Simulation summary

diamond-cubic germanium [Fd3̄m, cubic], substitutional bismuth next to substitutional phosphorus, at the measured lattice, charge +1, spin 1/2, about Cs symmetry, nucleus: Ge with 3 Ge at 2.43 Å and 1 Bi at 2.70 Å, 4.48 Å from the atom with the most spin | HSE (remark: this charge is never the stable one; rough, as it's sensitive to the k-mesh; the isotropic part lacks core polarization) | ⁷³Ge Fermi contact hyperfine interaction -3.72 MHz | b(⁷³Ge) (hyperfine tensor with A∥ = a + 2b) -3.42 MHz
alpha-quartz germania, substitutional aluminum impurity at the germanium site next to hydrogen at an interstitial site, charge +1, spin 1/2, about C1 symmetry, nucleus: Ge with 4 O at 1.73 to 1.75 Å, 4.02 Å from the atom with the most spin | r2SCAN on HSE06 geometries (remark: HSE06, which gave the structure, may spread the hole too far; the isotropic part lacks core polarization) | ⁷³Ge Fermi contact hyperfine interaction 5.92 MHz | b(⁷³Ge) (hyperfine tensor with A∥ = a + 2b) -0.12 MHz